Simulation summary

- Sc₂Ba₂O₅ (C2/m, monoclinic): SCAN (remark: doubtful: it includes the strain energy of another functional's geometry) ΔE_f -3.45 eV/atom
- ZnPb₃Te₄ (P4̄3m, cubic): PBEsol ΔE_f -0.12 eV/atom
- GaBiS4 (Cmmm): MACE-MPA-0 (machine-learned potential) ΔE_f 0.00 eV/atom
- PtO (Fm-3m): r²SCAN ρ_calc 14.57 g cm⁻³, nearest-neighbor distance averaged over all atoms 2.291 Å, a-axis length 4.582 Å, closest interatomic contact involving platinum 2.291 Å; vs experiment: PtO (P42/mmc): density 14.1 g/cm³
- Ag3AuZn2O8 (P-1), on the lattice of Ag3AuCd2O8: GW (G0W0 from HSE06) calculated E_g^dir 2.725 eV
- GaAlNBi (P3m1, trigonal), on the lattice of GaAlNSb: LAK electronic density of states near the Fermi level (within about 0.2 eV) 0.345 states/eV per atom, mean Fermi speed 5.334 10⁵ m/s
- Al₂Rh₃Mo (P4/mmm, tetragonal): MACE-MPA-0 (machine-learned potential) ΔE_f -0.76 eV/atom
- TiFe₂NiO₆ (R3, rhombohedral): r²SCAN (remark: doubtful) C44 79.61 GPa, Poisson's ratio from the Hill-averaged bulk and shear moduli 0.322, longitudinal sound speed in the polycrystalline material 7.855 km/s, transverse wave speed c_T in a polycrystalline solid 4.023 km/s, Θ_D (elastic) 621.1 K
- TaHfYO₆ (P3̄1c, trigonal): vdW-DF-cx CBM effective mass 1.09 m₀
- Li2CP2 (I4/mmm): AM05 hole eff. mass (directional harmonic avg.) 0.312 m₀
- MgPd4Ag4 (I4/mmm), +3% biaxial strain in the (110) plane: MACE-MPA-0 (machine-learned potential) volume 16.9 Å³ per atom
- Cs2SnBrCl3I2 (Aem2): PBE0-1/3 calculated electronic band gap 3.43 eV
- BaPbTi2O6 (Pmm2), on the lattice of BaPbSn2O6: HSE06 calculated electronic band gap 3.10 eV
- HfCo4Ga3 (I4/mmm): rSCAN (remark: doubtful: it includes the strain energy of another functional's geometry) ΔE_f -0.28 eV/atom
- Ni₂PtCo₃FeMn (P2/m, monoclinic), +1.2% biaxial strain in the (001) plane: r²SCAN magnetization M 1.71 μB per atom
- 1T-tin(IV) sulfide, +3.6% shear strain between [1-100] and [11-20]: GLLB-SC calculated E_g^dir 3.030 eV; vs experiment: unstrained SnS2 (CdI2 type (C6), P-3m1): smallest direct gap 2.88 eV (direct transition, optical absorption)